ClEuPYb [R-3m, no. 166] by DFT-r2SCAN -> mean atomic volume 25 Å³/atom
CsKI2Cl2 [I4mm] by r2SCAN+rVV10 -> crystallographic density Dx 3.42 g cm⁻³, energy above the convex hull of competing phases 43 meV per atom, cohesive energy 2.71 eV per atom
FeLi2O3 [P-1, no. 2] by PBEsol+DMFT at 600 K, paramagnetic -> maximum instantaneous local moment along a single axis (DMFT) 3.92 μB, largest dynamically screened local magnetic moment along a single axis in the paramagnetic phase (DMFT) 3.8 μB, DMFT band gap in the paramagnetic phase 0.7 eV
Cd(OH)Cl·H2O [Cm] by r2SCAN+rVV10 -> total magnetic moment per atom 0.0 μ_B/atom
BaCuP3Si2 [P21/m, no. 11] by DFT-HSE06 -> calculated bandgap 1.1 eV
EuInBS4 [P-42c] by r2SCAN+rVV10 -> E_form -1.1 eV per atom
Ir4Rb3Te8 [P2/m, no. 10] by DFT-r2SCAN -> mean atomic volume 31 Å³/atom
Cu2Se4SnTl2 [C222, no. 21] by DFT-HSE06 -> calculated bandgap 1.3 eV
SrB2O3F2 [P21] by DFT-r2SCAN -> crystallographic density Dx 4.10 g cm⁻³, energy above the convex hull of competing phases 9 meV per atom, cohesive energy 6.25 eV per atom
BaF8Gd2 [C2/m, no. 12] by DFT-HSE06 -> calculated minimum direct energy gap 9.38 eV
CsSiTe3 [Cc, no. 9] by DFT-HSE06 -> calculated minimum direct energy gap 1.80 eV
BO3Sb [Pna21, no. 33] by DFT-HSE06 -> calculated minimum direct energy gap 5.30 eV